{"formula": "Pb4S3SnTe2", "sg": "I4mm", "xc": "SevenNet-0 (machine-learned potential)", "average volume per atom [Å³/atom]": 30.1}
{"formula": "AgCrSe2", "sg": "R3m", "case": "antiferromagnetic order between adjacent (10-10) planes", "xc": "DFT (LDA)", "remark": "doubtful: it includes the strain energy of another functional's geometry", "energy referenced to the state obtained from a ferromagnetic (FM) initial guess [meV per Cr atom]": 28.24}
{"formula": "Na2TlAlCl6", "sg": "P4/mmm", "xc": "DFT-PBE", "remark": "doubtful: it includes the strain energy of another functional's geometry", "E_form [eV atom⁻¹]": -1.30}
{"formula": "AlAsB3N3", "sg": "Pmm2", "xc": "r²SCAN+D3(BJ)", "a-axis lattice constant [Å]": 2.830, "b-axis lattice constant [Å]": 6.635, "lattice constant c [Å]": 5.078, "mass density [g/cm^3]": 3.071, "average nearest-neighbour interatomic distance [Å]": 1.554}
{"formula": "ordered ScGa0.5Al0.5S3", "sg": "R3", "case": "uniaxial strain ∥ [0001]: +2%", "xc": "B3LYP", "computed lowest direct bandgap [eV]": 3.172}
{"formula": "Zr3Mg", "sg": "Pm-3n", "xc": "DFT-PBEsol", "E_form [eV atom⁻¹]": 0.09}
{"formula": "ordered MgSe0.25Te0.75", "sg": "P-4m2", "case": "(100) biaxial strain, ε_∥ = +1.5%, ε_⊥ = 0", "xc": "MACE-MPA-0 (machine-learned potential)", "min. optical phonon freq. at Γ (imag. as negative) [1/cm]": 43.67}
{"formula": "Ca2O6ScTa", "sg": "I4/m", "xc": "MACE-MPA-0 (machine-learned potential)", "min. optical phonon freq. at Γ (imag. as negative) [1/cm]": -152.8}